Calculated properties

Compound; Symmetry; Functional; Energy separation ΔE to the next valence band [eV]
BaSmTcN4; P21/m; DFT-r2SCAN; 0.23
Rb3SiF7; P4/mbm; DFT-r2SCAN; 0.00